## GaCuRbF6 (C2), at 300 K
DFT-r2SCAN results
ω at 50% κph accumulation: 41 cm^-1
ω at 90% κph accumulation: 156 cm^-1

## CoCaOS (P63mc), at 600 K
DFT-r2SCAN results
ω at 50% κph accumulation: 79 cm^-1
ω at 90% κph accumulation: 191 cm^-1

## MoErO4F (P21/c), at 300 K
DFT-r2SCAN results
ω at 50% κph accumulation: 44 cm^-1
ω at 90% κph accumulation: 218 cm^-1

## Sr6YCr(BO3)6 (R-3), at 600 K
r2SCAN+U results
ω at 50% κph accumulation: 55 cm^-1
ω at 90% κph accumulation: 157 cm^-1